LiScSe$_2$(0001) (No. 166) was studied in r2SCAN+rVV10, where its ionization potential equals 4.14 eV.
SrBi$_2$O$_6$(0001) (No. 162) was studied in DFT-r2SCAN, where its ionization potential equals 5.60 eV.